1. RhAcSi in P2_13: r2SCAN meta-GGA enthalpy of formation -1.02 eV atom⁻¹